DFT results

With rev-vdW-DF2//r2SCAN+rVV10, we obtain for tricarbonyl(trimethylenemethane)ruthenium adsorbed on a full inhibitor layer of pinacolborane (bound by HBpin → HBpin*; 2.2 per nm²), less one molecule per cell, on clean (100) surface of TiN (1.78 nm² cell) (remark: not checked against measurements; its electronic state is in doubt; the inhibitors move aside, over an unknown barrier) an E_ads of the molecule (negative = bound) of -0.99 eV.

With transition-state theory on rev-vdW-DF2//r2SCAN+rVV10, we obtain for the reaction Ru(chd)(CO)3 → Ru(CO)3* + chd* (Ru(chd)(CO)3 = tricarbonyl(1,3-cyclohexadiene)ruthenium) at a full inhibitor layer of 3-hexyne (bound by hexyne → C6H9* + ½ H2; 2.7 per nm²), less one molecule per cell, on Cu(111) (clean surface) (1.48 nm² cell, gas at 10 Pa) (remark: not checked against measurements; from a constrained structure, not a true saddle; the inhibitors move aside, over an unknown barrier; the top may be a constrained point on the way into the layer; with estimated vibrations) a log10 of the surface reaction rate constant relative to the adsorbed state, k in s⁻¹, T = 250 °C of 6.3.

Calculations on the reaction Ge-H* + MoOCl4 → Ge-(MoOCl4·H)* on Ge(100)-(2×1), with one H on each dimer atom (1.28 nm² cell, gas at 10 Pa) with transition-state theory on rev-vdW-DF2//r2SCAN+rVV10 (remark: this method missed its lab check on sticking probabilities; a higher saddle may lie on the way; an electron probably moves on adsorption; with estimated vibrations) yield a log10 of the surface reaction rate constant relative to the adsorbed state, k in s⁻¹, T = 250 °C of 2.9.

With transition-state theory on ωB97M-V//r2SCAN+rVV10, we obtain for the reaction N-H* + Ru(tmm)(CO)3 → N-Ru(CO)3(tmm·H)* (Ru(tmm)(CO)3 = tricarbonyl(trimethylenemethane)ruthenium) on aminated monoclinic HfO2(001) surface with 3.8 NH2 and 3.8 OH groups per nm² (all in bridging sites) (1.06 nm² cell, gas at 10 Pa) (remark: r2SCAN+rVV10 missed its lab check on sticking probabilities; a lower, reacted state exists; the product can fall back, so it assumes a further step that takes 1 s; the slab has a lower form; with estimated vibrations) a log10 of net reaction events per site per second at 150 °C, disregarding competing reactions of -14.1, a log10 of net reaction events per site per second at 250 °C, disregarding competing reactions of -13.8, a log10 of net reaction events per site per second at 350 °C, disregarding competing reactions of -13.7 and a log10 of net reaction events per site per second at 450 °C, disregarding competing reactions of -13.5.

With transition-state theory on r2SCAN+rVV10, we obtain for the reaction Si-H* + Ru(PhEt)(Et-chd) → Si-Ru(PhEt)(Et-chd·H)* (Ru(PhEt)(Et-chd) = (1-ethyl-1,4-cyclohexadiene)(ethylbenzene)ruthenium) on 4H-SiC(0001):H (one Si–H bond per topmost Si) (0.98 nm² cell, gas at 10 Pa) (remark: this method missed its lab check on sticking probabilities; a lower path may exist; crowded by its periodic images; its electronic state is in doubt; on the hexagonally stacked one of this polytype's two terraces; the path was followed in a higher electronic state; the saddle may be that of another motion; with estimated vibrations) a base-10 logarithm of the Arrhenius A factor for reaction from the adsorbed precursor state in s⁻¹ at 250 °C of 13.8 and a log10 of the surface reaction rate constant relative to the adsorbed state, k in s⁻¹, T = 250 °C of -15.4.

Calculations on H2O adsorbed on a full inhibitor layer of butyl(dimethylamino)dimethylsilane (bound by SiMe2(nBu)(NMe2) + H* → SiC6H15* + C2H7N; 2.1 per nm²) on amorphous SiO2 with 4.1 OH per 100 Å² of surface (1.45 nm² cell) with transition-state theory on ωB97M-V//r2SCAN+rVV10 (remark: r2SCAN+rVV10 missed its lab check on layers' densities and losses; one patch of a glass that a learned potential made; the slab has a lower form) yield a log10[k_des,mol (s⁻¹)] at 150 °C of 12.3.

Calculations on the reaction O-H* + Hf(MeCp)2Me(OMe) → O-Hf(MeCp)2(OMe)* + CH4 (Hf(MeCp)2Me(OMe) = methoxo(methyl)bis(methylcyclopentadienyl)hafnium) on Si(100)-2×1 fully covered by H–Si–Si–OH dimers with the same orientation along the row (1.18 nm² cell, gas at 10 Pa) with transition-state theory on optB88-vdW//r2SCAN+rVV10 (remark: r2SCAN+rVV10 missed its lab check on sticking probabilities; with estimated vibrations) yield a log10 of the surface reaction rate constant relative to the adsorbed state, k in s⁻¹, T = 250 °C of 4.9.

Calculations on the reaction Hf(MeCp)2Me2 → Hf(MeCp)2Me* + Me* (Hf(MeCp)2Me2 = dimethylbis(methylcyclopentadienyl)hafnium) on Ru(0001) (clean surface) (1.57 nm² cell) with r2SCAN+rVV10 (remark: this method missed its lab check on barriers; a higher saddle may lie on the way; a lower path may exist) yield a ΔE‡ relative to the separated reactants of -2.63 eV.

Calculations on bis(ethylbenzene)molybdenum adsorbed on bare cubic-phase TaN(100) with a distortion (1.54 nm² cell) with RPBE//r2SCAN+rVV10 (remark: not checked against measurements; a structure isn't fully relaxed; its electronic state is in doubt; the adsorbed molecule has a nearly broken bond; the ideal slab's distortion is peculiar to this cell) yield an E_ads of the molecule (negative = bound) of 1.28 eV.

With HSE06-D3(BJ)//r2SCAN+rVV10, we obtain for an inhibitor layer of aniline (bound by aniline → C6H6N* + H*, opening a bond of the surface) on Si0.5Ge0.5(100) with OH on each dimer's Si and H on its Ge, on alternate sides of the row (1.22 nm² cell) (remark: r2SCAN+rVV10 missed its lab check on layers' densities and losses; this layer may not form) a saturated surface coverage, with filling stopped when sites run out or the energy gain per further molecule is more than 0.6 eV below that of the first of 3.3 molecules per nm².

Calculations on the reaction Ru(PhEt)* + H2 → Ru(PhEt)(H2) (which leaves the surface, with the co-reactant's H-H bond parted) on amorphous Si3N4 with 4.3 NH2 and 4.3 NH per nm², carrying the product of Ru(PhEt)(Et-chd) → Ru(PhEt)* + Et-chd (1.16 nm² cell) with r2SCAN+rVV10 (remark: not checked against measurements; a higher saddle may lie on the way; a lower path may exist; a spin crossing wasn't calculated; includes a rearrangement of the surface; its edge-sharing tetrahedra may be unusually reactive; its electronic state is in doubt; one patch of a glass that a learned potential made; the precursor's own reaction is doubtful; the reference surface relaxed to a lower form; the slab has a lower form; the surface rearranged as it relaxed) yield an activation barrier from the adsorbed state of 0.58 eV.

Calculations on the reaction Ru(CO)3(tmm·H)* + H2 → RuH(CO)3(tmm·H)* + H* (with that H on an atom that held the fragment) on amorphous WO3 with 4.1 OH per nm² (a model of tungsten's native oxide), carrying the product of O-H* + Ru(tmm)(CO)3 → O-Ru(CO)3(tmm·H)* (1.46 nm² cell) with r2SCAN+rVV10 (remark: one patch of a glass that a learned potential made) yield a Bader charge of the reacting O atom at the transition state of -1.06 e and a Bader charge of the reacting Ru atom at the transition state of 0.98 e.

With r2SCAN+rVV10, we obtain for the reaction C8H11O2Si* + H2 → C8H12O2Si + H* at a full inhibitor layer of trimethoxy(phenyl)silane (bound by SiPh(OMe)3 + H* → SiC8H11O2* + CH4O; 1.8 per nm²) on amorphous Al2O3 with 7.2 OH per 100 Å² of surface (1.11 nm² cell) (remark: one patch of a glass that a learned potential made; the slab has a lower form) a Bader charge of the reacting O atom at the transition state of -1.55 e and a Bader charge of the reacting Si atom at the transition state of 3.18 e.

Calculations on the reaction C3H9Si* → CH3* + C2H6Si* at a full inhibitor layer of (dimethylamino)trimethylsilane (bound by SiMe3(NMe2) → SiC3H9* + C2H6N*; 1.2 per nm²) on W(110)-(2×1)-O (0.5 ML, threefold hollow sites) (1.70 nm² cell) with r2SCAN+rVV10 (remark: this method missed its lab check on layers' densities and losses) yield an activation energy (E_act) of 1.88 eV.

With rev-vdW-DF2//r2SCAN+rVV10, we obtain for the reaction O-H* + HfCp(NMe2)3 → O-Hf(NMe2)3* + CpH (with further changes of bonds; HfCp(NMe2)3 = (cyclopentadienyl)tris(dimethylamido)hafnium) on hydroxylated rutile SnO2(110) with terminal and bridging OH at 4.7 and 4.7 per nm² respectively (1.29 nm² cell) (remark: not checked against measurements; sensitive to the slab's thickness; the gaseous product is hardly bound there) a reaction energy with the products still adsorbed, referenced to the separated reactants of 0.21 eV.

Calculations on the reaction O-H* + Ru(dmbd)(CO)3 → O-Ru(CO)3(dmbd·H)* (Ru(dmbd)(CO)3 = tricarbonyl(2,3-dimethylbutadiene)ruthenium) on a-Si2N2O with mixed termination (1.7 NH2 + 3.4 OH + 3.4 NH per nm²) (1.18 nm² cell, gas at 10 Pa) with transition-state theory on rev-vdW-DF2//r2SCAN+rVV10 (remark: this method missed its lab check on sticking probabilities; its edge-sharing tetrahedra may be unusually reactive; one patch of a glass that a learned potential made; the product can fall back, so it assumes a further step that takes 1 s; the slab has a lower form; with estimated vibrations) yield a log10 of net reaction events per site per second at 150 °C, disregarding competing reactions of -19.0, a log10 of net reaction events per site per second at 250 °C, disregarding competing reactions of -15.7, a log10 of net reaction events per site per second at 350 °C, disregarding competing reactions of -13.7 and a log10 of net reaction events per site per second at 450 °C, disregarding competing reactions of -13.5.

With transition-state theory on r2SCAN+rVV10, we obtain for the reaction O-H* + HfCl4 → O-HfCl3* + HCl at a full inhibitor layer of butylphosphonic acid (bound by BuPO3H2 → PC4H10O3* + H*; 2.8 per nm²) on model of the native oxide film on cobalt, wurtzite CoO(0001) with bridging OH at a surface density of 5.7 nm⁻² (1.40 nm² cell, gas at 10 Pa) (remark: not checked against measurements; an unconfirmed saddle; other bonds change too; with estimated vibrations) a base-10 logarithm of the Arrhenius A factor for reaction from the adsorbed precursor state in s⁻¹ at 250 °C of 13.1.